First-principles data

compound, symmetry, method, result, experiment
Al2Zn2Ir3, I4/mmm, DFT-r2SCAN, volume 13 Å³ per atom, -
Mo2RuTe4, P-1, "the study of doping limits (r2SCAN+rVV10, against HSE06's band edges)", p-type doping limit above the valence-band top -0.65 eV; n-type doping limit below the conduction-band bottom -0.06 eV, -
Ge7Si3O20, Cmmm, DFT-r2SCAN, "electrons' distance to the next band at their edge 1.56 eV; holes' least distance to the next band, among the states near their edge 0.05 eV; hole mass in the lightest direction 1.21 mₑ; hole mass in the heaviest direction 2.30 mₑ; distance from the holes' edge to the other spin's 0.00 eV; holes' distance to the next band at their edge 0.40 eV", -
Co2BaGe2, I4/mmm, DFT-r2SCAN, volume 20 Å³ per atom, -
B-V2O5, C2/c, r2SCAN+U, density 4.23 g/cm³; energy above competing phases 46 meV/atom, V2O5 (Pmmn): density 3.35 g/cm³ (298 K)
CsNO3, Pnma, r2SCAN+rVV10, formation energy -1.1 eV per atom, CsNO3 (P31): formation enthalpy -118.11 kcal/mol (298 K)
Zr5Ta3N11, Cm, DFT-r2SCAN, volume 14 Å³ per atom, -
In4HgTe7, C2, "the study of doping limits (r2SCAN+rVV10, against HSE06's band edges)", p-type doping limit above the valence-band top 0.46 eV; n-type doping limit below the conduction-band bottom 0.18 eV, -